Computed values

Cu9Au5 [R-3m]; DFT-r2SCAN; cell volume per atom 13.9 Å³ per atom